Simulation summary

bare AlN(10-10), Ta atom (bonded to 5 Cl, and to 2 N of the surface) of intact adsorbed TaCl5, coverage 1.08 per nm² by PBEsol ΔSCF on r2SCAN+rVV10 geometries (remark: not checked against measurements; partly dissociated, with a bond stretched by over 18%; at best metastable, as a reacted form is lower; less sure, as electrons probably drifted into a level that the hole pulls down; less sure for a transition metal in a compound) => shift in Ta 4f7/2 core ionisation energy relative to tantalum attached to 5 Cl in TaCl₅ gas -2.41 eV